First-principles data

At the vdW-DF-C09 level, Mg2ZnN2 (space group I4/mmm) shows a cell volume per atom of 12.0 A^3/atom. According to r2SCAN, PbAg₂S₂ (space group P3̄m1) has a conduction-band effective mass of 0.19 mₑ. At the TM level, In2Ge2Te7 (space group Fd-3m) shows an average DOS within approximately ±0.4 eV of the Fermi level of 0.774 states/eV per atom. According to TASK, Cd2HgSTe2 (space group Imm2) has a conduction-band effective mass of 0.11 mₑ. According to HSE06, PtIrNi₂Al₄ (space group Pmm2) (remark: doubtful: the k-mesh, or the interpolation on it, may be too coarse) has an average DOS within approximately ±0.2 eV of the Fermi level of 0.204 states/eV per atom. According to LDA, NbIr3 (space group P63/mmc) (remark: doubtful: it includes the strain energy of another functional's geometry) has a formation energy of -0.64 eV atom⁻¹. At the HSE06 level, SnSi₂Ge₂ (space group Cm) shows a conduction-band effective mass of 0.24 mₑ. According to PET-MAD-S 1.6 (machine-learned potential), MoWAl4 (space group Cmmm) has a formation energy of -0.08 eV atom⁻¹. According to PBEsol, LaLuV₂O₈ (space group I4̄m2) has a signed birefringence (nε − nω) of 0.210. According to r2SCAN, cubic perovskite CsYbCl₃ (+0.8% strain applied along the [110] axis) (remark: doubtful) has a relative permittivity εr (electronic contribution, averaged over directions) of 3.105 and a zero-frequency electronic refractive index (directional average) of 1.762. At the PBEsol level, GaAl2PAs2 (space group Imm2) shows a formation energy of -0.43 eV atom⁻¹. At the PBEsol level, Hf2Zr2GeSi (space group C2) shows an average DOS within approximately ±0.4 eV of the Fermi level of 0.535 states/eV per atom, a maximum zone-centre vibrational frequency of the computational cell of 334.2 cm⁻¹ and an E_mix (ref. Hf₄GeSi and Zr₄GeSi, both I422) of 2.082 meV per atom. At the r2SCAN level, Ca₂ZnAs₂ (space group Cmc2₁) shows an εs of 16.5. According to optB88-vdW, 3R-tantalum(IV) selenide has an average DOS within approximately ±0.4 eV of the Fermi level of 0.676 states/eV per atom. At the r²SCAN+D3(BJ) level, Sn₃S₄Se₂ (space group C2/m) (-4.5% [010] uniaxial strain, lateral dimensions fixed) shows an energy relative to the unstrained structure of 21.68 meV per atom and a σ (uniaxial, tension positive) of -6.731 GPa. At the r2SCAN level, Nb₅Ir (space group Cmmm) (at the lattice parameters of V₅Ir) shows an average DOS within approximately ±0.2 eV of the Fermi level of 0.575 states/eV per atom. According to r2SCAN, CsInBr₂ (space group R3̄m) (+0.75% (0001) biaxial strain) has a lowest ω_opt(Γ) (< 0 if imaginary) of 21.66 cm⁻¹, a relative permittivity εr (electronic contribution, averaged over directions) of 3.422, a zero-frequency electronic refractive index (directional average) of 1.850 and a signed birefringence (nε − nω) of -0.096. According to HSE06, MgCdSSe (space group P3m1) (+2% (0001) biaxial strain) has a computed smallest direct gap of 2.303 eV. According to PBEsol, Al₅N₂PAs₂ (space group R3m) has a formation energy of -0.49 eV atom⁻¹. According to PBEsol, Ba2Ca3Ge (space group R-3m) has a Hill-averaged shear modulus GH of 6.66 GPa, a modulus of elasticity (Hill average) of 17.86 GPa, an elastic stiffness c11 of 26.64 GPa, an elastic stiffness c12 of 16.49 GPa, an elastic stiffness c13 of 11.70 GPa and an elastic stiffness c33 of 34.43 GPa. At the HSE06 level, SrMgZnSi2 (space group I-4m2) shows a cell volume per atom of 20.8 A^3/atom. At the PBEsol level, BaNiPF (space group P4/nmm) ((001) biaxial strain, ε∥ = +1.6%, ε⊥ = 0) shows an average DOS within approximately ±0.2 eV of the Fermi level of 0.407 states/eV per atom, an energy relative to the unstrained structure of 4.985 meV per atom and a direction-averaged in-plane stress σip (positive for tension) of 2.479 GPa. At the WC level, LaCo₃Cu₂ (space group P6/mmm) shows an average DOS within approximately ±0.4 eV of the Fermi level of 0.946 states/eV per atom, a spin polarization near the Fermi level of -56.40 % and a max. atomic spin moment ms of 1.358 μ_B. At the r2SCAN level, LaSn₂Ge₂ (space group P3̄m1) (at the lattice parameters of LaGa₂Ge₂) shows a ⟨dNN⟩ of 2.711 angstrom and a mean Sn-site bond distance (CN = 4) of 2.662 angstrom. At the rVV10 level, YHTe₂ (space group P2₁/m) shows a bulk modulus of 23 GPa. According to PBEsol, MgHg₅ZnTe₇ (space group R3m) has a lowest ω_opt(Γ) (< 0 if imaginary) of 13.25 cm⁻¹. At the LDA level, Na2TeO4 (space group I-42m) (remark: without LO-TO splitting) shows a top zone-centre optical mode of 790 cm⁻¹. According to PBEsol, Cs4Bi3SbN4 (space group Cm) (remark: doubtful: the cell isn't fully relaxed) has a cell volume per atom of 36.1 A^3/atom. According to r2SCAN, Sc₂TeS (space group R3̄m) (at the lattice parameters of Y₂TeS) has an average DOS within approximately ±0.2 eV of the Fermi level of 0.533 states/eV per atom, an average band velocity magnitude at EF of 2.344 10⁵ m/s, a direction-averaged Drude plasma frequency of 1.606 eV, an intraband plasma energy for polarisation parallel to the basal plane of 1.902 eV, a direction-averaged ρλ of 65.50 10⁻¹⁶ Ω m² and a ρλ perpendicular to the c-axis of 46.83 10⁻¹⁶ Ω m². According to PET-OMat-S (machine-learned potential), HgZn₃Se₂Te₂ (space group R3m) has a formation energy of -0.44 eV atom⁻¹. According to r2SCAN, HfAuIn (space group F-43m) has a computed smallest direct gap of 1.042 eV. At the HSE06 level, Hg₇Se₃Te₄ (space group R3m) shows a computed energy gap of 0.00 eV.